compound, space group, system, method, remark, result, measured
orthorhombic NbMoO5, Amm2, -, GGA-PBEsol, -, magnetization M 0.08 Bohr magnetons per atom, -
PtPI, -, atomically thin sheet, GGA-PBEsol, -, a 3.625 Å; mean nearest-neighbour (NN) spacing 2.536 Å; vertical distance between the top and bottom atoms 3.040 Å; minimum first-shell distance around I 2.797 Å; maximum first-shell I–neighbour separation r_max 2.797 Å, -
orthorhombic KAlSTe, Pmm2, at 1.5 GPa, PET-OMat-S (machine-learned potential), -, V/N 31.4 A^3/atom, -
WS2, P63/mmc, +2% uniaxial strain along [11-20], GW (G₀W₀@PBE), -, calculated Eg 1.33 eV, "unstrained WS2 (P63/mmc): band gap 1.4 eV (indirect, bulk)"
rock-salt NbC, Fm-3m, on the lattice of NbN, r²SCAN, -, DOS within ~0.2 eV of EF 0.333 states/eV per atom; average vF 8.790 10⁵ m/s, -
rhombohedral PbMgSeTe, R3m, -, GGA-PBE, -, "single-crystal elastic constant C13 32.14 GPa; single-crystal elastic constant C33 70.43 GPa; single-crystal elastic constant C44 27.22 GPa; isotropic Poisson ratio (VRH) 0.281; speed of sound (longitudinal, polycrystalline) 3.444 km/s; S-wave velocity of the polycrystalline material 1.901 km/s", -
trigonal Ru3PtRh2, P3m1, -1% biaxial strain in the (0001) plane, GGA-PBEsol, -, N(EF) 1.161 states/eV per atom, -
Ba2ZrSnO6, P4/mmm, -2.4% biaxial strain in the (001) plane, GGA-PBEsol, -, lowest optical phonon frequency at Γ (imaginary shown as negative) 93.32 cm⁻¹; mean high-frequency relative permittivity 4.732; isotropically averaged refractive index n(λ → ∞) 2.175; birefringence n∥ − n⊥ relative to the optic axis 0.001, -
orthorhombic Ta2TiMoS8, Pmm2, +0.5% biaxial strain in the (010) plane, rev-vdW-DF2, -, DOS within ~0.4 eV of EF 0.628 states/eV per atom; elastic strain energy 0.615 meV/atom; average in-plane stress (tensile positive) 1.153 GPa, -
C15 CaPd2, Fd-3m, -, r²SCAN, -, lowest optical phonon frequency at Γ (imaginary shown as negative) 67.51 cm⁻¹, -
half-Heusler LuNiBi, F-43m, -0.5% biaxial strain in the (001) plane, MACE-MPA-0+D3(BJ) (machine-learned potential), -, elastic strain energy 0.662 meV/atom; average in-plane stress (tensile positive) -1.038 GPa, -
tetragonal HfTiO4, P-4m2, -, HSE06, -, calculated Eg 3.89 eV, "HfTiO4 (orthorhombic, Pbcn): optical gap 3.42 eV (film, annealed, indirect allowed transition, XPS Hf:Ti 0.38:0.62, optical absorption)"
orthorhombic AlB3N2As2, Pmm2, at 4 GPa, rev-vdW-DF2, -, V/N 12.6 A^3/atom, -
orthorhombic Mn4Ag3O8, Pmmn, -, PBE+U, -, largest atomic spin magnetic moment 3.900 Bohr magnetons, -
cubic perovskite LaScO3, Pm-3m, -, r²SCAN+rVV10, doubtful: it includes the strain energy of another functional's geometry, formation energy from the elements -3.75 eV/atom, -
tetragonal Fe2CoPd, P4/mmm, -, LDA, -, V/N 11.6 A^3/atom, -
orthorhombic Ba2BiTaO6, Pmm2, +3% uniaxial strain along [001], GGA-PBE, -, conduction-band effective mass 1.20 m_0, -
NbAs, I41md, on the lattice of NbP, LDA, -, lowest optical phonon frequency at Γ (imaginary shown as negative) 168.0 cm⁻¹, -
trigonal Al8Se5S3, P3m1, on the lattice of Ga8Se5S3, HSE06@PBE, -, calculated Eg 1.76 eV, -
orthorhombic NaTiSSe, Pmm2, "+3% biaxial strain in the (001) plane, other dimensions held", LDA, -, DOS within ~0.2 eV of EF 0.753 states/eV per atom; spin polarization near EF 66.35 %; largest atomic spin magnetic moment 0.782 Bohr magnetons; elastic strain energy 8.610 meV/atom; average in-plane stress (tensile positive) 2.094 GPa, -
orthorhombic WMo, Cmmm, -, LAK, -, V/N 16.2 A^3/atom, -
hexagonal Li8GeO6, P6_3cm, -1% uniaxial strain along [1-100], GGA-PBEsol, -, calculated Eg 3.62 eV, -
W2MoSi6, C222, -, HSE06, -, calculated lowest direct bandgap 0.981 eV, -
orthorhombic AlGaAsP, Pmm2, +2.4% biaxial strain in the (010) plane, BLYP, -, calculated lowest direct bandgap 1.386 eV, -